{"formula": "Ca₃Al₃N₅", "sg": "P1̄", "case": "at 600 K", "xc": "r2SCAN", "intragranular κ_lat along the a axis (grain size 100 nm) [W/(m K)]": 2.9, "b-axis κph within one 100 nm crystallite [W/(m K)]": 2.4, "c-axis κph within one 100 nm crystallite [W/(m K)]": 2.8}